Simulation summary

Crystal & Space group & Case & Method & Remark & Result \\
\hline
MgNi₄P₂ & P4₂/mnm & neutral Ni_Mg center, 28-atom supercell, elemental reference states & DFT (PBEsol) & - & formation enthalpy 1.29 eV \\
ordered Zr₀.₅Ti₀.₅SeTe & - & As_Te center (site 4 of 4) in a sheet, 1 out of 12 & AM05 & doubtful: it includes the strain energy of another functional's geometry & ΔE_sub 0.93 eV \\